Task: estimate the derived from our DFT code (r2SCAN) and from the RPA on formation and cohesion (on r2SCAN's orbitals) result for silver thiophosphate (Ag$_{3}$PS$_{4}$) [Pmn2$_{1}$].
Answer: shift in formation energy E$_{f}$ on going from DFT to RPA 0.036 eV/atom

Task: estimate the derived from our DFT code (r2SCAN) and from the RPA on formation and cohesion (on r2SCAN's orbitals) result for In$_{3}$O$_{4}$ [Fd-3m].
Answer: shift in formation energy E$_{f}$ on going from DFT to RPA 0.007 eV/atom

Q: What does derived from VASP (r2SCAN) and from the RPA on formation and cohesion (on r2SCAN's orbitals) give for La$_{2}$Ni [Pnma]?
A: The shift in formation energy E$_{f}$ on going from DFT to RPA is 0.091 eV/atom.

Q: What does derived from our DFT code (r2SCAN) and from the RPA on formation and cohesion (on r2SCAN's orbitals) give for MoCoB [Pnma]?
A: The shift in formation energy E$_{f}$ on going from DFT to RPA is -0.021 eV/atom.

Q: What does derived from VASP (r2SCAN) and from the RPA on formation and cohesion (on r2SCAN's orbitals) give for MnP-type PdSn?
A: The shift in formation energy E$_{f}$ on going from DFT to RPA is -0.107 eV/atom.

Q: What does derived from ABINIT (r2SCAN) and from the RPA on formation and cohesion (on r2SCAN's orbitals) give for LiLaAlGe2 [P3m1]?
A: The shift in formation energy E$_{f}$ on going from DFT to RPA is 0.052 eV/atom.

Task: estimate the derived from our DFT code (r2SCAN) and from the RPA on formation and cohesion (on r2SCAN's orbitals) result for KGa$_{3}$ [I-4m2].
Answer: shift in formation energy E$_{f}$ on going from DFT to RPA 0.04 eV/atom